Simulation summary

Within HSE06 hybrid DFT, Ti3Sn5O16 (C2) is found to have an average distance from Ti to its 6 nearest neighbors of 1.991 angstrom and an average distance from Sn to its 6 nearest neighbors of 2.060 angstrom.
Li4ZrTiO6 (C2) was studied in r2SCAN meta-GGA, where its average distance from Ti to its 6 nearest neighbors equals 1.979 angstrom and its average distance from Zr to its 6 nearest neighbors equals 2.090 angstrom.
Within r2SCAN meta-GGA, TiTeSe4O12 (P-1) is found to have an average distance from Ti to its 6 nearest neighbors of 1.955 angstrom.
Within r2SCAN meta-GGA, Co2Ti3Ge4 (C2/m) is found to have an average distance from Ti to its 6 nearest neighbors of 2.684 angstrom.
Ta4TiVO12 (Cm) was studied in r2SCAN meta-GGA, where its average distance from Ti to its 6 nearest neighbors equals 2.070 angstrom and its average distance from V to its 6 nearest neighbors equals 2.081 angstrom.
Within r²SCAN+D3(BJ), TiMoS2SeTe (Pm) is found to have an average distance from Ti to its 6 nearest neighbors of 2.520 angstrom.
SrPb3TiVO8 (Amm2) was studied in r2SCAN meta-GGA, where its average distance from Ti to its 6 nearest neighbors equals 1.968 angstrom.
TaTi3P4 (C2) was studied in r2SCAN meta-GGA, where its average distance from Ti to its 6 nearest neighbors equals 2.522 angstrom and its average distance from Ta to its 6 nearest neighbors equals 2.529 angstrom.
Hf2TiSnS4Se4 (C2/m) was studied in r²SCAN+D3(BJ), where its average distance from Ti to its 6 nearest neighbors equals 2.543 angstrom and its average distance from Sn to its 6 nearest neighbors equals 2.647 angstrom.
Within r2SCAN meta-GGA, Mg4ZrTiO8 (P-1) is found to have an average distance from Ti to its 6 nearest neighbors of 2.004 angstrom.
Zr2TiNi4Ge4 (Immm) was studied in r2SCAN meta-GGA, where its average distance from Ti to its 6 nearest neighbors equals 2.692 angstrom.
TiAl7O12 (P1) was studied in r2SCAN meta-GGA, where its average distance from Ti to its 6 nearest neighbors equals 2.054 angstrom.
Within r2SCAN meta-GGA, Sr6TiMnSn2O14 (Amm2) is found to have an average distance from Ti to its 6 nearest neighbors of 1.982 angstrom.
HfZrTi2S8 (P2/m) was studied in r²SCAN+D3(BJ), where its average distance from Ti to its 6 nearest neighbors equals 2.442 angstrom.